Calculations on the (11-20) surface of InAlAsP (P3m1) (8.2 Å film) with DFT-PBEsol yield an ionisation energy of 5.40 eV.
With DFT-r2SCAN, we obtain for the (110) surface of ScAlN2 (P4/mmm) (6.4 Å film) an ionisation energy of 3.71 eV.